Simulation summary

| compound | space group | method | remark | directionally averaged hole effective mass (harmonic mean) [m_0] |
|---|---|---|---|---|
| Ba3CaZr4O12 | P-42m | GGA-PBEsol | doubtful | 3.678 |